Crystal & Symmetry & Case & Functional & Remark & Result \\
\hline
Cd1 S1 Se1 Zn1 & P3m1, no. 156 & indium replacing zinc (next to 4 S), 12.5% In & GGA-PBE & doubtful: the moment doesn't fit the electron count, so bands are partly filled on this k-mesh & net spin moment of the cell 0.667 μB; largest spin moment on one atom 0.158 μB \\
La2 N1 P1 & R-3m, no. 166 & oxygen replacing nitrogen, under +1% of biaxial strain in the (0001) plane ({111} on the underlying cubic axes), 1 in 7 & LDA & doubtful: it includes the strain energy of another functional's geometry & substitution energy -3.6 eV \\
La1 Ni2 P2 & I4/mmm, no. 139 & sulfur replacing phosphorus, 5.56% S & GGA-PBEsol & - & density of states within about 0.4 eV of the Fermi level 0.521 states/eV per atom \\
Br1 P1 Zn2 & P3m1, no. 156 & - & PBEsol+D3(BJ) & - & volume 22 Å³/atom \\